[DFT (PBEsol)] ZnAuLaAs2 (space group P3m1): theoretical E_gap = 0.00 eV
[GAM] CuPS3 (space group P42/mnm), under an applied pressure of 4 GPa: hole effective mass (harmonic mean over directions) = 1.533 mₑ